DFT results

Crystal  Symmetry  System  Method  Result
Cs2Al2P2S  C2/m  (010) surface plane, 7.9 Å film  DFT-PBEsol  specific surface energy 0.46 J/m2
Cu4Zn2SiGeS8  C2  -  DFT-PBEsol  effective mass of electrons 0.20 mₑ
Pd2Sn3  P63/mmc  -  PET-OMat-S (machine-learned potential)  elastic modulus C44 34.77 GPa; isotropic Poisson ratio (VRH) 0.379; polycrystalline longitudinal sound velocity 3.628 km/s; transverse sound velocity v_t of the polycrystalline aggregate 1.602 km/s; elastic Debye temperature θ_D 191.6 K
La4NiGa3  Pmm2  neutral La-on-Ni antisite defect, 32-atom cell, from the pure elements  DFT (r2SCAN)  E_f 1.33 eV